Simulation summary

Compound & System & Method & Remark & Result \\
\hline
amorphous Al2O3 with 7.2 × 10¹⁴ F atoms/cm² & reaction F* + HfCl4 → Cl* + HfFCl3, 1.11 nm² slab cell, gas phase at 10 Pa & transition-state theory on HSE06-D3(BJ)//r²SCAN+rVV10 & r2SCAN+rVV10 missed its lab check on sticking probabilities; a higher saddle may lie on the way; a lower path may exist; includes a rearrangement of the surface; one patch of a glass that a learned potential made; other bonds change too; the saddle may be that of another motion; the slab has a lower form; with estimated vibrations & log10(net TOF / s⁻¹) at 150 °C, without competing reactions 0.0; log10(net TOF / s⁻¹) at 250 °C, without competing reactions 3.2; log10(net TOF / s⁻¹) at 350 °C, without competing reactions 3.8; log10(net TOF / s⁻¹) at 450 °C, without competing reactions 3.5 \\
C dangling bond back-bonded to three Si atoms near the interface of SiO2 on the polar faces of 4H-SiC (model 4) & 0.8 Å into the 4H-SiC from interface 2, the C face, (000-1), of 4H-SiC against SiO2, total charge 0, reaction: C• + H2 → C-H + H & LC-ωPBE & one path at one site in one model; the reactants have a lower arrangement; the same calculation in HSE06 missed its lab check & initial-state energy relative to the isolated neutral dangling bond and gas-phase H2 0.90 eV \\